epsilon-InAu3, (001)-plane biaxial strain: +0.75%; r2SCAN; longest In–neighbour distance in the first coordination sphere: 3.035 Å; out-of-plane strain ε⊥ for the (001) orientation: -1.034 %
orthorhombic InAlGa6SrBa [Imm2], (010)-plane biaxial strain: +2%; r2SCAN; longest In–neighbour distance in the first coordination sphere: 2.822 Å; out-of-plane strain ε⊥ for the (010) orientation: -1.528 %
monoclinic InSbF6 [C2/m], under uniaxial strain of -1.5% in the [100] direction; HSE06; longest In–neighbour distance in the first coordination sphere: 2.088 Å; average lateral strain: 0.386 %
monoclinic Bi4In2Ba3 [C2/m], under uniaxial strain of +1% in the [001] direction; r2SCAN; longest In–neighbour distance in the first coordination sphere: 3.096 Å; average lateral strain: -0.304 %
monoclinic InSb3S2Te4 [Pm], (001)-plane biaxial strain: +2%; HSE06+D3; longest In–neighbour distance in the first coordination sphere: 3.580 Å; out-of-plane strain ε⊥ for the (001) orientation: -2.272 %
orthorhombic GaIn3As2Sb2 [Fmm2], (001)-plane biaxial strain: +1.5%; PBEsol; longest In–neighbour distance in the first coordination sphere: 2.797 Å; out-of-plane strain ε⊥ for the (001) orientation: -1.674 %
AgAu5In4Sb4 [P-1], +1.5% biaxial strain in the (100) plane; r2SCAN; longest In–neighbour distance in the first coordination sphere: 2.943 Å; out-of-plane strain ε⊥ for the (100) orientation: -1.564 %
orthorhombic InPt6Pd2 [Imm2], (100)-plane biaxial strain: +0.75%; r2SCAN; longest In–neighbour distance in the first coordination sphere: 2.860 Å; out-of-plane strain ε⊥ for the (100) orientation: -1.095 %
orthorhombic AlIn2Cd3 [Cmmm]; r2SCAN; longest In–neighbour distance in the first coordination sphere: 3.710 Å
monoclinic In5BAs6 [Pm], (001)-plane biaxial strain: -1%; r2SCAN; longest In–neighbour distance in the first coordination sphere: 2.730 Å; out-of-plane strain ε⊥ for the (001) orientation: 0.544 %
monoclinic BiIn2LaSe4 [P2/m], (010)-plane biaxial strain: +1.2%; r2SCAN; longest In–neighbour distance in the first coordination sphere: 3.350 Å; out-of-plane strain ε⊥ for the (010) orientation: -0.802 %
orthorhombic In2IrBa [Cmcm]; r2SCAN; longest In–neighbour distance in the first coordination sphere: 3.131 Å
orthorhombic In4Te3 [Pnnm], (100)-plane biaxial strain: -4.5%; r2SCAN; longest In–neighbour distance in the first coordination sphere: 3.393 Å; out-of-plane strain ε⊥ for the (100) orientation: 2.958 %
orthorhombic InAl2As3 [Cmc21], under uniaxial strain of +0.75% in the [001] direction; HSE06; longest In–neighbour distance in the first coordination sphere: 2.648 Å; average lateral strain: -0.146 %
CeLi2In [P4/mmm], +3% shear strain between [001] and [100]; r2SCAN; longest In–neighbour distance in the first coordination sphere: 3.029 Å
InAl3N2As2 [Cm], at 6 GPa; r2SCAN; longest In–neighbour distance in the first coordination sphere: 2.174 Å; relative volume change: -5.091 %